r²SCAN+rVV10 run on KYNb₆Br₁₈ in R3 finished: average volume per atom = 28.1 Å³ per atom
r2SCAN run on AcBeThN₃ in P2₁/m finished: E_f = -1.47 eV atom⁻¹
r²SCAN+rVV10 run on CsSrIrCl₆ in P312 finished: electron mass m* in the basal (ab) plane = 6.8 mₑ, conduction-band effective mass along c = 4.6 mₑ
r²SCAN shifted to the HSE06 gap run on RbKTeO4 in Ama2 finished: direct absorption onset at α = 1 μm⁻¹ = 5.18 eV, theoretical energy difference ΔE (absorption onset minus band gap) = 0.48 eV, direct absorption onset at α = 10 μm⁻¹ = 5.46 eV, optical absorption coefficient for vertical transitions at a wavelength of 589 nm = 0.00 per μm, ideal solar conversion efficiency of a 0.5 micron thick PV cell without phonon-assisted absorption = 0.0 %
r2SCAN run on SrBiOsO₆ in P3̄1c finished: plasma frequency ωp = 1.29 eV, square root of the mean-square Fermi velocity = 1.44 ×10⁵ m/s, electrical resistivity times electron MFP = 47.8 ×10⁻¹⁶ Ω m², minimum plasma frequency = 0.55 eV, highest plasma frequency ωp in any direction = 1.53 eV, figure of merit ρλ along the optimal transport axis = 34.9 ×10⁻¹⁶ Ω m²
r2SCAN run on AuSi in Cmcm finished: CIELAB lightness = 74, a* (CIELAB colour) = -2, b* coordinate in CIELAB colour space = -3, metric chroma C*ab = 4
r²SCAN+rVV10 run on K₄Y₃US₈ in R3̄m finished: average volume per atom = 25.9 Å³ per atom
r2SCAN run on RbPdH in Cmcm finished: electric field gradient Vzz at Rb = -4.41 ×10²¹ V/m², EFG asymmetry parameter η at the Rb site = 0.97, unsigned quadrupole coupling constant (QCC) of Rb = 14.2 MHz, frequency of the uppermost Rb NQR line = 8.16 MHz, electric field gradient Vzz at H = -0.61 ×10²¹ V/m², EFG asymmetry parameter η at the H site = 0.69
r²SCAN + spin-orbit coupling run on AuGaO2 in P63/mmc finished: spin-orbit-induced spin splitting in the valence band = 0.00 meV, spin-splitting parameter α of the valence band = 0.00 eV Å, conduction-band spin splitting Δc = 0.00 meV, CB spin-splitting coefficient α = 0.00 eV Å
r2SCAN run on Sr₂CuAu in P2₁/m finished: worst-axis ρ0λ = 27.0 ×10⁻¹⁶ Ω m²
r²SCAN+rVV10 run on BiInSe₂ in R3m finished: shear modulus G = 13.9 GPa, modulus of elasticity in tension = 36.0 GPa, Poisson ratio = 0.30, ρ_calc = 6.84 g/cm^3, bulk modulus under hydrostatic loading = 28.7 GPa, universal anisotropy index A^U = 0.23
r²SCAN + spin-orbit coupling run on C₁₇H₁₂BrFN₂O₂ in P1̄ finished: spin-orbit-induced spin splitting in the valence band = 0.00 meV, spin-splitting parameter α of the valence band = 0.00 eV Å, conduction-band spin splitting Δc = 0.00 meV, CB spin-splitting coefficient α = 0.00 eV Å
r2SCAN run on wurtzite GaP in P6₃mc finished: electron band mass = 0.30 mₑ; vs measured: GaP (F-43m): electron mass = 0.25 m_e (n-type, cyclotron mass, B along [100], pulsed-field cyclotron resonance)
r²SCAN+rVV10 run on Y₄RuSe₂ in Cmcm finished: Y 4d contribution to N(EF) in states per eV per Y atom = 0.70, Ru 4d contribution to N(EF) in states per eV per Ru atom = 0.57, Se 4p contribution to N(EF) in states per eV per Se atom = 0.066
r2SCAN run on Ti₂V in Cmmm finished: N(EF) = 1.18 per eV per atom
r2SCAN run on Pt₉Ga₂Sn in P4/mmm finished: unscreened free-electron (Drude) plasma energy = 2.70 eV, minimum Drude plasma frequency over polarization directions = 1.99 eV, lowest plasmon excitation energy = 21.31 eV, opaque-surface solar absorptance α_sol = 40 %, visible light transmittance of a 10 nm film = 9 %, hyperbolic spectral bandwidth Δ(ħω) = 0.00 eV